Simulation summary

Task: estimate the MS2 result for VCo3Al2 (space group P4/mmm).
Answer: magnetic moment 0.38 Bohr magnetons per atom

Task: estimate the r²SCAN result for SnCr₂FeO₆ (space group R3, no. 146).
Answer: ΔHf -1.96 eV/atom